DFT results

Crystal & Space group & Case & measured & Method & Remark & Result \\
\hline
NiCuS2 & P-4m2 & - & - & HSE & - & DOS near E_F (about ±0.4 eV) 0.665 states/eV per atom \\
Ag2CaPbCl6 & R3 & - & - & PBEsol+D3(BJ) & - & mean clamped-ion dielectric constant 3.914; mean long-wavelength refractive index 1.978; birefringence n_∥ − n_⊥ relative to the optic axis -0.021 \\
WSi & P4/nmm & +1% uniaxial strain along [100] & - & PET-OMAD-S (machine-learned potential) & without LO-TO splitting & top zone-centre optical mode 372 1/cm \\
Nb3Te2 & I4/mmm & +1% biaxial strain in the (001) plane & - & LDA (VWN) & - & DOS near E_F (about ±0.2 eV) 0.535 states/eV per atom \\
NaLiCo2O4 & R-3m & 2 + 2 superlattice & - & r²SCAN & - & V/N 9 Å3/atom \\
magnesium orthogermanate (Mg2GeO4) & Imma & on the lattice of Mg2SiO4 & Mg2GeO4 (spinel, Fd-3m): optical gap = 5.1 eV (film, spectroscopic ellipsometry) & HSE & - & computed VBM–CBM gap 5.4 eV \\
CrNi5 & P-62m & - & - & DFT-LDA & doubtful & V/N 10 Å3/atom \\
TaNb2Cr2Mo & Cmmm & +2.4% biaxial strain in the (010) plane, other dimensions held & - & CHGNet 0.3.0 (machine-learned potential) & - & strain energy 24.39 meV per atom; mean biaxial stress (tension positive) 9.577 GPa \\
TiIrRhCd & I-4m2 & on the lattice of TiIrRhIn & - & HSE12 & - & min. optical phonon freq. at Γ (imag. as negative) 136.2 1/cm \\
LaTi5Al4 & P4/mmm & - & - & PET-OMat-S (machine-learned potential) & - & ΔE_f -0.2 eV atom⁻¹ \\
IrCrO4 & Cmmm & - & - & rMS-RPBEl & - & DOS near E_F (about ±0.4 eV) 0.348 states/eV per atom; spin polarization near the Fermi level 13.83 %; maximum site-projected spin moment 2.393 Bohr magnetons \\
Ga2O3 & Pbcn & +2% uniaxial strain along [001] & - & GGA-PBEsol & - & min. optical phonon freq. at Γ (imag. as negative) 130.5 1/cm \\